Computed values

- Si(110) surface with each topmost Si atom bonded to one H atom, etch step (*Si)(*SiH)2SiH + HF(g) + HF(g) → (*Si)(*SiH)2SiF + HF(g) + H2(g) (HF replacing H, with a second HF as the proton's relay), 1.25 nm² surface cell: r2SCAN+rVV10 new Si-F bond length in the product 1.62 Å
- AlN(10-10) fully covered with Al–NH$_2$ and N–H groups (one adsorbate per top-layer Al or N), band of the rock of NH2 bonded to Al (mixed with the wag of NH2 bonded to Al; the lower in wavenumber of 2 such; 4 modes per cell) at the reacting site after the step N-H* + HfCl4 → N-HfCl3* + HCl, cell area 0.9 nm²: r2SCAN+rVV10 (remark: noisy force constants; the product may have lower forms; less sure, as it couples to atoms that were held) harmonic vibrational frequency (intensity-weighted average) 680 cm⁻¹, vibrational wavenumber in the harmonic approximation with hydrogen exchanged for deuterium 509 cm⁻¹
- monoclinic Ga$_2$O$_3$, gallium-site silicon (Si$_{Ga}$), Ga(tet) site, q = +1, N$_{defect}$ = 1e20 cm^-3, T = 300 K, BTE-RTA, no scattering by free carriers: HSE06 (partly with r2SCAN force constants) + T-matrix and Boltzmann transport (remark: the same calculation in r2SCAN missed its lab check on dopants that give free carriers; the defect's scattering is probably a little low) frequency below which phonons carry 50% of the heat 2.1 THz, MFP at the 50% point of the phonon thermal conductivity accumulation function 77 nm
- dried non-crystalline SiO$_2$ with strained, surface-exposed Si and free OH at an areal density of 1.4 nm⁻², Ta atom (in C8H24N4Ta; bonded to 4 N, and to O of the surface) of reacted Ta(NMe2)5 (split into C8H24N4Ta (on O) and C2H6N (on Si)), adsorbate coverage of 0.69 per nm²: r2SCAN ΔSCF on r2SCAN+rVV10 geometries (remark: its lab check passed, but had no case like this; one small patch, and a learned potential made the glass; the surface is metastable, as it has a lower form; its calibration, in a metal, may not carry over; other products may be lower; less sure for a transition metal in a compound) Ta 4f7/2 BE (vs. E$_{vac}$ of the adsorbate-free surface, one-point calibration to experiment) 30.20 eV
- a-InGaZnO (In:Ga:Zn = 5:1:6), 11 non-hydroxyl O atoms (those within 4 Å of the defect) at interstitial H (charge -1; as a hydroxyl; nearest metals Zn at 2.3 Å, Zn at 2.3 Å, Zn at 2.5 Å, In at 2.6 Å and Ga at 2.7 Å): DFT-r2SCAN (remark: not checked against measurements; a learned potential made the glass; it may ionize in a larger cell; metals trap two of the electrons, and in HSE06 such forms are almost never as stable as charge +1; includes a lasting rearrangement of the glass; without the cell's charged background, about 0.2 eV higher per unit of positive charge) average O 1s XPS binding-energy shift (initial-state approximation, referenced to the same atoms without the defect) -0.18 eV
- O interstitial in a TiN(001)-electroded amorphous SiO$_2$ stack with 1.7 extra O atoms per nm² of area, distance to the outermost electrode plane 1.8 Å, interface 2, sheet density 8.6×10¹³ cm⁻²: DFT-r2SCAN (remark: one site in one model) Bader charge transfer from defect to electrode, in electrons gained by the electrode -1.29, nearest-neighbor distance of the O atom, to Si 1.58 Å, Q$_{Bader}$(O) -1.43 e
- amorphous HfO$_2$ film surface with an areal OH density of 6.7/nm², (cyclopentadienyl)tris(dimethylamido)hafnium adsorbed on a full inhibitor layer of aniline (bound by aniline + OH* → C6H6N* + H2O; 4.2 per nm²), less one molecule per cell,, 1.19 nm² supercell: HSE06-D3(BJ)//r2SCAN+rVV10 (remark: not checked against measurements; one patch of a glass that a learned potential made) non-dissociative adsorption energy (negative if bound) -0.90 eV
- reaction of adsorbed EtCp with adsorbed O to form cyclo[C(CHCH$_3$)CHCHCHCH]* and OH* on the Ru(10-11) surface: harmonic transition-state theory on RPBE//rev-vdW-DF2 lg(k$_f$/s⁻¹) at 200 °C, site-normalised, unit coverages 0.8, lg(k$_f$/s⁻¹) at 300 °C, site-normalised, unit coverages 3.0, lg(k$_f$/s⁻¹) at 400 °C, site-normalised, unit coverages 4.5, base-10 logarithm of the per-site reverse rate constant in s⁻¹ at 300 °C and unit coverages 3.3